Computed values

| compound | case | method | shortest bond length Al-Ni [Å] | longest bond length Al-Ni [Å] | shortest bond length Al-Al [Å] | longest bond length Al-Al [Å] | bond length Al-Cl (to the adsorbate) [Å] |
|---|---|---|---|---|---|---|---|
| bare (110) face of NiAl | surface Al atom (bonded to 6 Ni and 4 Al, and to Cl of the adsorbate; 0.1 Å above the adsorbate-free surface's top heavy atom; one of 2 alike) beside intact adsorbed BCl3, adsorbed at a surface density of 1.08 × 10¹⁴ per cm² | r2SCAN+rVV10 | 2.49 | 2.63 | 2.89 | 3.01 | 2.38 |